Computed values

We ran r2SCAN+rVV10 on the reaction Sn-O + HF → Sn-F + H-O of one molecule with one Sn-O bond in ZnSnO3 (amorphous) (for one 2.05 Å Sn–O bond chosen for its low-energy transition state, attacked Sn coordinated by 6 O, leaving O by 3 Sn, Sn–O–Sn angles 109° and 144° to that bond) (remark: not checked against measurements; a learned potential made the glass; the search is unsure in glasses with a metal; the energy may include a settling of the glass) and found that its energy of the pre-reaction complex relative to the gas-phase molecule and the bare glass is -0.37 eV.
When the reaction Ge-S + HCl → Ge-Cl + H-S of one molecule with one Ge-S bond in GeS2 (amorphous) (for one representative 2.22 Å Ge–S bond, attacked Ge coordinated by 4 S, leaving S by 2 Ge, Ge–S–Ge angle 106°) is calculated with r2SCAN on r2SCAN+rVV10 geometries (remark: not checked against measurements; a learned potential made the glass), the energy of the pre-reaction complex relative to the gas-phase molecule and the bare glass is -0.10 eV.
We ran r2SCAN on r2SCAN+rVV10 geometries on the reaction Si-O + HCl → Si-Cl + H-O of one molecule with one Si-O bond in Si4O5N2 (amorphous) (site selected as typical, Si–O distance 1.62 Å, first shell of 3 O and 1 N for the attacked Si and 2 Si for the leaving O, Si–O–Si = 124°) (remark: not checked against measurements; a learned potential made the glass) and found that its energy of the pre-reaction complex relative to the gas-phase molecule and the bare glass is 0.20 eV.